Calculated properties

polar orthorhombic (Pca21) ZrO2 with Ca on 3.12% of the cation sites and compensating vacancies on 1.56% of the O sites, (111) film at 0% biaxial strain, one quasi-random Zr31CaO63 cell, single domain, axis 1 the long one and 3 along the polarization as counted from fluorite
functional: r2SCAN+rVV10
remark: not checked against measurements
e33 piezoelectric coefficient: -1.49 C m⁻²
e31 piezoelectric coefficient: -1.34 C m⁻²
e32 piezoelectric coefficient: -1.85 C m⁻²
e15 piezoelectric coefficient: -0.20 C m⁻²
e24 piezoelectric coefficient: 0.69 C m⁻²

wurtzite AlN co-doped with Mg (16.7% of cation sites) and Hf (16.7% of cation sites), single-domain (0001) epitaxial film, -3% biaxial strain, alloy modeled by one Al32Mg8Hf8N48 SQS
functional: r2SCAN
remark: not checked against measurements
e33 piezoelectric coefficient: 1.42 C m⁻²
e31 piezoelectric coefficient: -0.75 C m⁻²
e15 piezoelectric coefficient: -0.51 C m⁻²
piezoelectric modulus e31,f of a laterally clamped film: -1.31 C m⁻²

wurtzite AlN co-doped with Zn (12.5% of cation sites) and Hf (12.5% of cation sites), unstressed single-domain crystal, disorder represented by a single Al36Zn6Hf6N48 quasirandom cell
functional: r2SCAN
remark: not checked against measurements
e33 piezoelectric coefficient: 2.10 C m⁻²
e31 piezoelectric coefficient: -0.72 C m⁻²
e15 piezoelectric coefficient: -0.27 C m⁻²
piezoelectric modulus e31,f of a laterally clamped film: -1.64 C m⁻²

polar Pca2₁ orthorhombic Hf0.5Zr0.5O2, single-domain (111) epitaxial film at +3% in-plane biaxial strain, single Hf16Zr16O64 SQS, 1 ∥ long axis, 3 ∥ polarization defined relative to the fluorite phase
functional: r2SCAN
remark: not checked against measurements
e33 piezoelectric coefficient: -2.17 C m⁻²
e31 piezoelectric coefficient: -4.58 C m⁻²
e32 piezoelectric coefficient: -2.73 C m⁻²
e15 piezoelectric coefficient: -0.71 C m⁻²
e24 piezoelectric coefficient: 0.69 C m⁻²

polar orthorhombic (Pca21) Hf0.5Zr0.5O2 with Sc on 12.5% of the cation sites and compensating vacancies on 3.12% of the O sites, single-domain (001) epitaxial film at -2% in-plane biaxial strain, single Hf14Zr14Sc4O62 SQS, 1 ∥ long axis, 3 ∥ polarization defined relative to the fluorite phase
functional: PBEsol
remark: not checked against measurements; the polar phase is strongly distorted; functionals disagree widely
e33 piezoelectric coefficient: 0.86 C m⁻²

wurtzite-phase BeO, stress-free, single domain
functional: r2SCAN
remark: not checked against measurements
e33 piezoelectric coefficient: 0.23 C m⁻²
e31 piezoelectric coefficient: -0.15 C m⁻²
e15 piezoelectric coefficient: -0.03 C m⁻²
piezoelectric modulus e31,f of a laterally clamped film: -0.19 C m⁻²

polar orthorhombic (Pca21) ZrO2 with Ba on 6.25% of the cation sites and compensating vacancies on 3.12% of the O sites, (111) film at +2% biaxial strain, one quasi-random Zr30Ba2O62 cell, single domain, axis 1 the long one and 3 along the polarization as counted from fluorite
functional: PBEsol
remark: not checked against measurements; the polar phase is strongly distorted
e33 piezoelectric coefficient: -1.97 C m⁻²
e31 piezoelectric coefficient: -1.48 C m⁻²
e32 piezoelectric coefficient: -2.18 C m⁻²
e15 piezoelectric coefficient: -0.25 C m⁻²
e24 piezoelectric coefficient: 0.41 C m⁻²

Pca2₁ HfO2 with 6.25% Ti on the cation sites, single-domain (001) epitaxial film at 0% in-plane biaxial strain, single Hf30Ti2O64 SQS, 1 ∥ long axis, 3 ∥ polarization defined relative to the fluorite phase
functional: PBEsol
remark: not checked against measurements
e33 piezoelectric coefficient: -1.50 C m⁻²
e31 piezoelectric coefficient: -2.12 C m⁻²
e32 piezoelectric coefficient: -1.70 C m⁻²
e15 piezoelectric coefficient: -0.38 C m⁻²
e24 piezoelectric coefficient: 0.70 C m⁻²

wurtzite AlN co-doped with Mg (16.7% of cation sites) and Ti (16.7% of cation sites), single-domain (0001) epitaxial film, -1% biaxial strain, alloy modeled by one Al32Mg8Ti8N48 SQS
functional: r2SCAN
remark: not checked against measurements
e33 piezoelectric coefficient: 1.53 C m⁻²
e31 piezoelectric coefficient: -0.61 C m⁻²
e15 piezoelectric coefficient: -0.28 C m⁻²
piezoelectric modulus e31,f of a laterally clamped film: -1.24 C m⁻²

Pca2₁ HfO2 with 6.25% Ce on the cation sites, single-domain (001) epitaxial film at 0% in-plane biaxial strain, single Hf30Ce2O64 SQS, 1 ∥ long axis, 3 ∥ polarization defined relative to the fluorite phase
functional: LDA
remark: not checked against measurements
e33 piezoelectric coefficient: -1.55 C m⁻²
e31 piezoelectric coefficient: -1.22 C m⁻²
e32 piezoelectric coefficient: -1.37 C m⁻²
e15 piezoelectric coefficient: -0.12 C m⁻²
e24 piezoelectric coefficient: 0.72 C m⁻²

polar orthorhombic (Pca21) Hf0.5Zr0.5O2 with Be on 6.25% of the cation sites and compensating vacancies on 3.12% of the O sites, zero stress, single Hf15Zr15Be2O62 SQS, single domain, axis 1 ∥ long axis, axis 3 ∥ P (fluorite reference)
functional: r2SCAN+rVV10
remark: not checked against measurements
e33 piezoelectric coefficient: -0.59 C m⁻²
e31 piezoelectric coefficient: -0.83 C m⁻²
e32 piezoelectric coefficient: -1.01 C m⁻²
e15 piezoelectric coefficient: 0.03 C m⁻²
e24 piezoelectric coefficient: 0.77 C m⁻²

polar orthorhombic (Pca21) ZrO2 with Gd on 6.25% of the cation sites and compensating vacancies on 1.56% of the O sites, single-domain (001) epitaxial film at 0% in-plane biaxial strain, single Zr30Gd2O63 SQS, 1 ∥ long axis, 3 ∥ polarization defined relative to the fluorite phase
functional: PBEsol
remark: not checked against measurements
e33 piezoelectric coefficient: -1.16 C m⁻²
e31 piezoelectric coefficient: -0.70 C m⁻²
e32 piezoelectric coefficient: -1.50 C m⁻²
e15 piezoelectric coefficient: -0.05 C m⁻²
e24 piezoelectric coefficient: 0.88 C m⁻²

wurtzite GaN co-doped with Mg (4.17% of cation sites) and Si (4.17% of cation sites), unstressed single-domain crystal, disorder represented by a single Ga44Mg2Si2N48 quasirandom cell
functional: LDA
remark: not checked against measurements
e33 piezoelectric coefficient: 0.85 C m⁻²
e31 piezoelectric coefficient: -0.47 C m⁻²
e15 piezoelectric coefficient: -0.33 C m⁻²
piezoelectric modulus e31,f of a laterally clamped film: -0.69 C m⁻²

wurtzite AlN containing 16.7 at.% boron relative to total cations, single-domain (0001) epitaxial film, -3% biaxial strain, alloy modeled by one Al40B8N48 SQS
functional: LDA
remark: not checked against measurements; linear only in small strains; functionals disagree widely
e33 piezoelectric coefficient: 0.24 C m⁻²

wurtzite AlN with Mg on 12.5% of the cation sites and Si on 12.5% of the cation sites, stress-free, one quasi-random Al36Mg6Si6N48 cell, single domain
functional: PBEsol
remark: not checked against measurements
e33 piezoelectric coefficient: 1.55 C m⁻²
e31 piezoelectric coefficient: -0.62 C m⁻²
e15 piezoelectric coefficient: -0.35 C m⁻²
piezoelectric modulus e31,f of a laterally clamped film: -1.12 C m⁻²

(C, O)-codoped wurtzite Al0.75Sc0.25N (4.17% and 4.17% of anion sites, respectively), unstressed single-domain crystal, disorder represented by a single Al36Sc12C2N44O2 quasirandom cell
functional: PBEsol
remark: not checked against measurements
e33 piezoelectric coefficient: 2.68 C m⁻²
e31 piezoelectric coefficient: -0.85 C m⁻²
e15 piezoelectric coefficient: -0.26 C m⁻²
piezoelectric modulus e31,f of a laterally clamped film: -2.44 C m⁻²